Computed values

crystal & symmetry & case & functional & remark & formation energy [eV] \\
\hline
intermetallic Rh$_{2}$PtCuAl$_{8}$ & C222 & neutral Al-on-Cu antisite, 48-site supercell, all Δμ = 0 relative to the elemental phases & r²SCAN & doubtful & 0.64 \\